crystal  system  functional  remark  reaction energy ΔE for V_O (charge 0) + ½F₂ → filled site (charge +1) with EF at the conduction band minimum (negative if favourable) [eV]  reaction energy ΔE for V_O (charge +2) + ½F₂ → filled site (charge +1) with EF at the conduction band minimum (negative if favourable) [eV]
fluorine incorporated in place of oxygen in an amorphous InGaZnO₄ network quenched at 3 kelvin per picosecond  at an O site originally bonded to Ga at 1.84 Å, In at 2.06 Å, In at 2.12 Å  HSE06 (relaxed in HSE06)  a learned potential made the glass; not checked against measurements; one site in one model  -4.16  -4.33